At the DFT (r2SCAN) level, a two-dimensional structure of ordered ScSBr0.5I0.5 shows a lattice parameter along the a axis of 3.846 Å, a unit-cell edge length b of 5.086 Å and a height difference Δz between the highest and lowest atoms of 6.059 Å. At the DFT (r2SCAN) level, triclinic ordered In2.5Ga0.5N2As in P1, no. 1 shows a lattice parameter along the a axis of 3.706 Å, a unit-cell edge length b of 6.126 Å and a cell length c of 9.947 Å. At the DFT (r2SCAN) level, hexagonal SnAl5Ca2Sr3 in P-6m2, no. 187 shows a lattice parameter along the a axis of 5.742 Å and a cell length c of 10.65 Å. At the DFT (r2SCAN) level, CsPH in P1 shows a lattice parameter along the a axis of 5.545 Å, a unit-cell edge length b of 6.468 Å and a cell length c of 6.609 Å. At the DFT (r2SCAN) level, rhombohedral TaHfC2 in R-3m, no. 166 shows a lattice parameter along the a axis of 3.207 Å and a cell length c of 15.77 Å. According to DFT (r2SCAN), Y2Pd4Ga3Ge in P-4m2 has a lattice parameter along the a axis of 4.158 Å and a cell length c of 10.57 Å. At the DFT (PBEsol) level, a (101) film of MoSi2 (about 12 Å thick) shows a lattice parameter along the a axis of 3.190 Å, a unit-cell edge length b of 8.447 Å, a mean NN distance of 2.546 Å and a height difference Δz between the highest and lowest atoms of 10.52 Å. According to DFT (r2SCAN), kotulskite (PdTe) in P63/mmc, no. 194 has a lattice parameter along the a axis of 4.184 Å, a cell length c of 5.736 Å, a calculated density of 8.938 g/cm³, a mean NN distance of 2.809 Å and a shortest interatomic distance of 2.809 Å. When it is measured, a = 4.152, c = 5.672 Å (NiAs type, 298 K) and the density is 9.18 g/cm³ (kotulskite, nickeline type).